Simulation summary

PBEsol on HSE06 geometries run on wurtzite GaN, manganese–indium complex (Mn_Ga–In_Ga), charge -1, spin 5/2, about Cs symmetry, nucleus: Mn with 4 N at 2.06 to 2.07 Å, part of the defect and with the most spin (remark: not checked against measurements) finished: CQ(⁵⁵Mn) = -7.08 MHz